[r2SCAN+rVV10 with HSE06 band edges] 1T-TaS2/1L-SnS contact (remark: this method failed a lab check: a barrier's change between two contacts, against spectra): electron Schottky barrier = 1.80 eV, hole Schottky barrier = 0.337 eV
[r2SCAN+rVV10 with HSE06 band edges] NaBr(110)/SnSe(100) [Pnma] interface: VBO (NaBr relative to SnSe) = -2.14 eV, CBO (NaBr relative to SnSe) = 2.21 eV